Calculated properties

Q: What does HSE06 give for Na2P2S6 (space group P21/m)?
A: The calculated band gap Eg is 3.15 eV.

Q: What does GW (G0W0 from r²SCAN) give for Rb3AuSn4 (space group #59) (start: r²SCAN)?
A: The calculated band gap Eg is 1.21 eV.

Q: What does G0W0 with spin-orbit coupling give for ScSeS (space group #2)?
A: The calculated band gap Eg is 1.94 eV.

Q: What does r2SCAN give for TiMnFe4 (space group #216)?
A: The calculated band gap Eg is 0.00 eV.